Computed values

According to r²SCAN, TaPd$_{6}$Au in P4/mmm has a quadrupole coupling size (Au) of 55.4 MHz and a highest NQR line (Au) of 27.7 MHz.
According to r²SCAN, TiIr$_{2}$Al$_{8}$ in Immm has a quadrupole coupling size (Ir) of 375 MHz and a highest NQR line (Ir) of 190 MHz.
According to r²SCAN, Li$_{2}$CuHgF$_{8}$ in C2/m has a quadrupole coupling size (Cu) of 129 MHz, a highest NQR line (Cu) of 64.4 MHz, a field gradient Vzz (Hg) of 16.8 ×10²¹ V/m², a field gradient's asymmetry (Hg) of 0.13, a quadrupole coupling size (Hg) of 157 MHz and a highest NQR line (Hg) of 78.8 MHz.
According to r2SCAN+rVV10, KHgPaCl6 in P-31c has a quadrupole coupling size (Hg) of 17.0 MHz and a highest NQR line (Hg) of 8.50 MHz.
According to r2SCAN+rVV10, CsAuThSe$_{3}$ in Cmcm has a quadrupole coupling size (Au) of 118 MHz and a highest NQR line (Au) of 59.7 MHz.
According to r²SCAN, BaAu$_{2}$GaGe in I$\bar{4}$m2 has a quadrupole coupling size (Au) of 102 MHz and a highest NQR line (Au) of 52.7 MHz.
At the r²SCAN level, SrAu$_{2}$ZnIn in I$\bar{4}$m2 shows a quadrupole coupling size (Au) of 204 MHz and a highest NQR line (Au) of 110 MHz.
At the r²SCAN level, Sc2PtAu in P4/mmm shows a quadrupole coupling size (Au) of 4.74 MHz and a highest NQR line (Au) of 2.37 MHz.
At the r²SCAN level, Y5Ru2Au in I4/mcm shows a quadrupole coupling size (Au) of 86.1 MHz and a highest NQR line (Au) of 43.1 MHz.
According to r²SCAN, Y$_{2}$NiIr in P2$_{1}$/m has a quadrupole coupling size (Ir) of 297 MHz and a highest NQR line (Ir) of 154 MHz.
At the r²SCAN level, Cu$_{2}$HgSnS$_{4}$ in Pmn2$_{1}$ shows a quadrupole coupling size (Hg) of 23.7 MHz and a highest NQR line (Hg) of 12.6 MHz.
According to r²SCAN, NiRh$_{4}$Ir$_{2}$Pt$_{2}$ in C2/m has a quadrupole coupling size (Ir) of 102 MHz, a highest NQR line (Ir) of 52.0 MHz, a field gradient Vzz (Pt) of -0.63 ×10²¹ V/m² and a field gradient's asymmetry (Pt) of 0.37.